(110)-oriented BeZnO2 surface (#122), 4.5 Å slab | PBEsol | surface energy γ 1.27 J m⁻²
Nb2SeS3Br4 (Cm), sheet, 3 layers | r2SCAN+rVV10 | CBM depth below vacuum 4.27 eV